vdW-DF3-opt2 run on CdI2-type hafnium disulfide finished: density = 6.14 g/cm³, energy above competing phases = -66 meV/atom [experiment: density 6.03 g/cm³ (hexagonal, theoretical density)]
r2SCAN+rVV10 run on AgCu2SbTe4 in I-42m, tetragonal finished: density = 6.20 g/cm³, energy above competing phases = 43 meV/atom, cohesive energy = 3.08 eV/atom, states at Fermi level = 0.12 per eV per atom
DFT-r2SCAN run on SrMg2N2 in P-3m1 finished: density = 3.80 g/cm³, energy above competing phases = -30 meV/atom, cohesive energy = 3.83 eV/atom
DFT-r2SCAN run on Nb4V2Si5 in Ibam, orthorhombic finished: density = 6.35 g/cm³, energy above competing phases = -15 meV/atom, cohesive energy = 5.99 eV/atom, states at Fermi level = 0.56 per eV per atom